{"formula": "gaseous WHCl3", "xc": "PBE0-D3(BJ)", "r(W-H) between the central atom and the ligand [Å]": 1.664, "r(W-Cl) between the central atom and the ligand [Å]": 2.232, "central W atomic charge from intrinsic atomic orbitals [e]": 0.99, "q_Bader(W), central atom [e]": 1.83}
{"formula": "gaseous WHCl4⁺", "case": "singlet, cation of: tetrachlorohydridotungsten", "xc": "ωB97X-D3(BJ)", "distance between W and H [Å]": 1.656, "shortest central atom–ligand distance d(W–Cl) [Å]": 2.176, "max. central atom-ligand distance d(W-Cl) [Å]": 2.208, "smallest Cl–W–Cl valence angle [deg]": 98, "∠(Cl–W–Cl)_max [deg]": 149, "θ_min(Cl–W–H) [deg]": 74}